* sphalerite (zinc monosulfide), V_Zn-mediated In_Zn diffusion, path: the lowest for long-range travel, charge -1: HSE (remark: a rival form or path lies close; not checked against measurements) lowest principal component of the activation elastic dipole tensor, transition state minus the orientation average of the ground state (positive if the crystal expands) -1.9 eV, middle eigenvalue of ΔP = P_saddle − ⟨P_ground state⟩, with ⟨ ⟩ the average over orientations (positive for lattice expansion) 2.3 eV, max. principal value of the migration dipole tensor, transition state minus orientational average of the ground state (> 0 for expansion) 4.3 eV
* cubic boron monoarsenide (space group F-43m), migration of the silicon interstitial, path: the lowest for long-range travel, charge 0: r²SCAN (remark: a rival form or path lies close; not checked against measurements) lowest principal component of the activation elastic dipole tensor, transition state minus the orientation average of the ground state (positive if the crystal expands) -11.5 eV, middle eigenvalue of ΔP = P_saddle − ⟨P_ground state⟩, with ⟨ ⟩ the average over orientations (positive for lattice expansion) -8.4 eV, max. principal value of the migration dipole tensor, transition state minus orientational average of the ground state (> 0 for expansion) 13.8 eV
* cubic tantalum(IV) carbide, migration of the nitrogen interstitial, path: the lowest for long-range travel: r²SCAN (remark: not checked against measurements) lowest principal component of the activation elastic dipole tensor, transition state minus the orientation average of the ground state (positive if the crystal expands) -5.9 eV, middle eigenvalue of ΔP = P_saddle − ⟨P_ground state⟩, with ⟨ ⟩ the average over orientations (positive for lattice expansion) -0.2 eV, max. principal value of the migration dipole tensor, transition state minus orientational average of the ground state (> 0 for expansion) -0.2 eV
* tetragonal hafnium(IV) silicate (space group I41/amd), migration of the iron interstitial, path: the lowest for long-range travel along one line, charge 0: r²SCAN (remark: the supercell may bias an open shell's anisotropy; not checked against measurements) lowest principal component of the activation elastic dipole tensor, transition state minus the orientation average of the ground state (positive if the crystal expands) 0.3 eV, middle eigenvalue of ΔP = P_saddle − ⟨P_ground state⟩, with ⟨ ⟩ the average over orientations (positive for lattice expansion) 1.0 eV, max. principal value of the migration dipole tensor, transition state minus orientational average of the ground state (> 0 for expansion) 4.2 eV
* hexagonal lanthanum sesquioxide (space group P-3m1), migration of the palladium interstitial, path: the lowest for long-range travel within one plane, charge +2: GGA-PBEsol (remark: a rival form or path lies close; not checked against measurements) lowest principal component of the activation elastic dipole tensor, transition state minus the orientation average of the ground state (positive if the crystal expands) -1.6 eV, middle eigenvalue of ΔP = P_saddle − ⟨P_ground state⟩, with ⟨ ⟩ the average over orientations (positive for lattice expansion) 0.6 eV, max. principal value of the migration dipole tensor, transition state minus orientational average of the ground state (> 0 for expansion) 12.5 eV
* θ-aluminum(III) oxide, migration of the zinc interstitial, path: the lowest for long-range travel along one line, charge +2: GGA-PBEsol (remark: not checked against measurements) lowest principal component of the activation elastic dipole tensor, transition state minus the orientation average of the ground state (positive if the crystal expands) -17.9 eV, middle eigenvalue of ΔP = P_saddle − ⟨P_ground state⟩, with ⟨ ⟩ the average over orientations (positive for lattice expansion) 0.9 eV, max. principal value of the migration dipole tensor, transition state minus orientational average of the ground state (> 0 for expansion) 12.1 eV
* MgO (space group Fm-3m), Fe migration by the interstitial mechanism, path: the lowest for long-range travel, charge +2: GGA-PBEsol (remark: a rival form or path lies close; the supercell may bias an open shell's anisotropy; not checked against measurements) lowest principal component of the activation elastic dipole tensor, transition state minus the orientation average of the ground state (positive if the crystal expands) -3.4 eV, middle eigenvalue of ΔP = P_saddle − ⟨P_ground state⟩, with ⟨ ⟩ the average over orientations (positive for lattice expansion) 2.0 eV, max. principal value of the migration dipole tensor, transition state minus orientational average of the ground state (> 0 for expansion) 4.4 eV
* ZrSiO4 (space group I41/amd), B migration by the interstitial mechanism, path: the lowest for long-range travel, charge -1: HSE (remark: a rival form or path lies close; not checked against measurements) lowest principal component of the activation elastic dipole tensor, transition state minus the orientation average of the ground state (positive if the crystal expands) -18.1 eV, middle eigenvalue of ΔP = P_saddle − ⟨P_ground state⟩, with ⟨ ⟩ the average over orientations (positive for lattice expansion) -7.0 eV, max. principal value of the migration dipole tensor, transition state minus orientational average of the ground state (> 0 for expansion) 8.6 eV